{"compound": "zinc-blende SiGe", "space_group": "F-43m", "system": "interstitial Cr, an ordered alloy, in its lowest form at each charge", "method": "HSE06", "remark": "not checked against measurements", "V_rel (q = +1, EF = VBM) [Å3]": 11.5, "relaxation volume for q = +1, EF at the CBM [Å3]": 8.6, "change in formation energy per unit tensile biaxial strain in the (001) plane for charge state +1 with the Fermi level at the valence band maximum [meV/%]": -79, "formation energy change per unit tensile strain under [110] uniaxial stress, q = +1, EF at the valence band maximum [meV/%]": -38}
{"compound": "MgO (magnesium monoxide)", "system": "point defect As_{i}, lowest-energy state along the hop path", "method": "r2SCAN", "remark": "not checked against measurements", "V_rel (q = +3, EF = VBM) [Å3]": 33.9, "relaxation volume for q = +3, EF at the CBM [Å3]": 63.3}
{"compound": "AlN (aluminium nitride)", "system": "point defect Mg_{i}, lowest-energy state along the hop path", "method": "PBEsol", "remark": "a rival form or path lies close; not checked against measurements", "V_rel (q = +2, EF = VBM) [Å3]": 10.0, "relaxation volume for q = +2, EF at the CBM [Å3]": 23.2}
{"compound": "4H-carborundum", "system": "(N_{i}–O_{i}) defect complex, global-minimum configuration found for each charge state", "method": "r2SCAN", "remark": "not checked against measurements", "V_rel (q = +1, EF = VBM) [Å3]": 17.9, "relaxation volume for q = +1, EF at the CBM [Å3]": 18.3, "change in formation energy per unit tensile biaxial strain in the (001) plane for charge state +1 with the Fermi level at the valence band maximum [meV/%]": -278, "strain derivative of the defect formation energy for uniaxial stress along [100] (tensile strain positive), charge state +1, EF at the VBM, minimum over defect orientations [meV/%]": -157, "upper limit over orientations of the formation energy vs. tensile strain slope, uniaxial stress along [100], charge +1, Fermi energy at the valence band edge [meV/%]": -23}
{"compound": "beta-trisilicon tetranitride", "system": "point defect Os_{Si}, global-minimum configuration found for each charge state", "method": "r2SCAN", "remark": "not checked against measurements", "defect relaxation volume for q = 0 [Å3]": 7.1, "slope of the defect formation energy versus biaxial strain in the (001) plane (tensile positive) for charge state 0 [meV/%]": -125, "rate of change of the formation energy with uniaxial-stress tensile strain along [100], q = 0, lowest value over orientations [meV/%]": -106, "dE_f/dε for uniaxial stress ∥ [100] (ε > 0 in tension, q = 0, max. over orientations) [meV/%]": 14}
{"compound": "Ir (iridium)", "space_group": "Fm-3m, no. 225", "system": "point defect O_{i}, lowest-energy site, O coordinated by 4 Ir", "method": "r2SCAN", "remark": "rough, from a coarse k-mesh", "trace of the relaxation volume tensor [Å3]": 12.1}
{"compound": "Pt2Si", "space_group": "I4/mmm", "system": "interstitial N", "method": "r2SCAN", "remark": "another form has nearly the same energy", "relaxation volume in a 216-site supercell [Å3]": 10.9, "d_min(defect–Si) [Å]": 1.71, "net atomic charge of the N defect atom from Bader analysis [e]": -1.40}
{"compound": "ordered Hf0.5Zr0.5O2", "space_group": "Pc, no. 7", "system": "(Mg_{Hf}–N_{O}) defect complex, ordered alloy, lowest-energy configuration for each charge state", "method": "r2SCAN", "remark": "not checked against measurements", "V_rel (q = +2, EF = VBM) [Å3]": 3.6, "relaxation volume for q = +2, EF at the CBM [Å3]": 7.8}
{"compound": "diamond-cubic Ge", "space_group": "Fd-3m", "system": "Co on Ge's site, in its lowest form at each charge", "method": "HSEsol", "defect relaxation volume for q = 0 [Å3]": -4.0, "biaxial strain coefficient of the defect formation energy ((001) plane, tensile positive), lowest value over all orientations, charge state 0 [meV/%]": -15, "(dE_f/dε_∥)_max over orientations, (001) biaxial strain, tension positive, q = 0 [meV/%]": 104, "rate of change of the formation energy with uniaxial-stress tensile strain along [110], q = 0, lowest value over orientations [meV/%]": -7, "dE_f/dε for uniaxial stress ∥ [110] (ε > 0 in tension, q = 0, max. over orientations) [meV/%]": 51}
{"compound": "Au (gold)", "system": "point defect F_{i}, lowest-energy state along the hop path", "method": "r2SCAN", "remark": "the same calculation in PBEsol missed its lab check", "trace of the relaxation volume tensor [Å3]": 18.6}
{"compound": "Ru2Si", "space_group": "Pnma, no. 62", "system": "point defect V_{Ru}, Wyckoff 4c site of Ru, shortest interatomic distance 2.44 Å (to Si)", "method": "r2SCAN", "relaxation volume in a 192-site supercell [Å3]": -4.7, "separation between the vacancy center and the closest silicon atom [Å]": 2.28}
{"compound": "rutile germanium(IV) oxide", "space_group": "P4_2/mnm, no. 136", "system": "point defect Zn_{Ge}, global-minimum configuration found for each charge state", "method": "DD-r2SCAN", "remark": "not checked against measurements", "defect relaxation volume for q = 0 [Å3]": 8.4}
{"compound": "Al2Sc", "space_group": "Fd-3m", "system": "interstitial Sc, having pushed one Al off its site", "method": "r2SCAN", "relaxation volume in a 192-site supercell [Å3]": 35.6, "d_min(defect–Al) [Å]": 2.76}
{"compound": "monoclinic zirconium(IV) oxide", "system": "point defect Te_{O}, global-minimum configuration found for each charge state", "method": "r2SCAN", "remark": "not checked against measurements", "defect relaxation volume for q = 0 [Å3]": 11.8, "slope of the defect formation energy versus biaxial strain in the (001) plane (tensile positive) for charge state 0 [meV/%]": -450, "slope of defect formation energy vs. axial tensile strain, uniaxial stress in the [100] direction, q = 0 [meV/%]": -60}
{"compound": "GaN (gallium mononitride)", "system": "(O_{N}–V_{Ga}) defect complex, global-minimum configuration found for each charge state", "method": "r2SCAN", "remark": "not checked against measurements", "V_rel (q = -1, EF = VBM) [Å3]": 1.2, "relaxation volume for q = -1, EF at the CBM [Å3]": -4.5, "change in formation energy per unit tensile biaxial strain in the (001) plane for charge state -1 with the Fermi level at the valence band maximum [meV/%]": 2, "strain derivative of the defect formation energy for uniaxial stress along [100] (tensile strain positive), charge state -1, EF at the VBM, minimum over defect orientations [meV/%]": -18, "upper limit over orientations of the formation energy vs. tensile strain slope, uniaxial stress along [100], charge -1, Fermi energy at the valence band edge [meV/%]": 29}
{"compound": "alpha-titanium", "system": "point defect In_{Ti}", "method": "RPBE", "remark": "the same calculation in PBEsol missed its lab check", "trace of the relaxation volume tensor [Å3]": 4.2, "slope of the defect formation energy versus biaxial strain in the (001) plane (tensile positive) [meV/%]": -4, "strain derivative of the defect formation energy under uniaxial tension along [100] [meV/%]": -1}
{"compound": "GaAs (gallium monoarsenide)", "system": "point defect O_{i}, lowest-energy state along the hop path", "method": "r2SCAN", "remark": "this method missed its lab check", "defect relaxation volume for q = 0 [Å3]": 13.3}
{"compound": "quartz (silicon(IV) oxide)", "space_group": "P3_221, no. 154", "system": "point defect O_{i}, global-minimum configuration found for each charge state", "method": "DD-r2SCAN", "remark": "not checked against measurements", "defect relaxation volume for q = 0 [Å3]": 15.7, "slope of the defect formation energy versus biaxial strain in the (001) plane (tensile positive) for charge state 0 [meV/%]": -35, "rate of change of the formation energy with uniaxial-stress tensile strain along [100], q = 0, lowest value over orientations [meV/%]": -16, "dE_f/dε for uniaxial stress ∥ [100] (ε > 0 in tension, q = 0, max. over orientations) [meV/%]": -13}
{"compound": "B31 nickel monosilicide", "system": "point defect Ir_{Ni}", "method": "RPBE", "remark": "not checked against measurements", "trace of the relaxation volume tensor [Å3]": 5.8, "slope of the defect formation energy versus biaxial strain in the (001) plane (tensile positive) [meV/%]": -33, "strain derivative of the defect formation energy under uniaxial tension along [100] [meV/%]": -23}
{"compound": "theta-aluminum(III) oxide", "system": "(F_{O}–N_{O}) defect complex, global-minimum configuration found for each charge state", "method": "HSE06", "remark": "not checked against measurements", "V_rel (q = -2, EF = VBM) [Å3]": 9.6, "relaxation volume for q = -2, EF at the CBM [Å3]": -5.0, "change in formation energy per unit tensile biaxial strain in the (001) plane for charge state -2 with the Fermi level at the valence band maximum [meV/%]": -205, "formation energy change per unit tensile strain under [100] uniaxial stress, q = -2, EF at the valence band maximum [meV/%]": -60}
{"compound": "Cu", "space_group": "Fm-3m", "system": "P on Cu's site", "method": "RPBE", "remark": "the same calculation in PBEsol missed its lab check", "trace of the relaxation volume tensor [Å3]": 0.8, "slope of the defect formation energy versus biaxial strain in the (111) plane (tensile positive) [meV/%]": -9, "strain derivative of the defect formation energy under uniaxial tension along [100] [meV/%]": -1}
{"compound": "BN", "space_group": "F-43m", "system": "Al on B's site next to a vacancy of B, in the lowest form on its migration path", "method": "PBEsol", "remark": "a rival form or path lies close; not checked against measurements", "V_rel (q = -3, EF = VBM) [Å3]": 11.5, "relaxation volume for q = -3, EF at the CBM [Å3]": 10.2}
{"compound": "bixbyite diindium trioxide", "space_group": "Ia-3, no. 206", "system": "point defect Ru_{In}, global-minimum configuration found for each charge state", "method": "DD-r2SCAN", "remark": "not checked against measurements", "V_rel (q = +2, EF = VBM) [Å3]": -4.2, "relaxation volume for q = +2, EF at the CBM [Å3]": 7.2}
{"compound": "NiSi2 (nickel disilicide)", "space_group": "Fm-3m, no. 225", "system": "point defect Ge_{Ni}", "method": "r2SCAN", "remark": "not checked against measurements", "trace of the relaxation volume tensor [Å3]": 15.8, "slope of the defect formation energy versus biaxial strain in the (001) plane (tensile positive) [meV/%]": -97, "strain derivative of the defect formation energy under uniaxial tension along [100] [meV/%]": -29}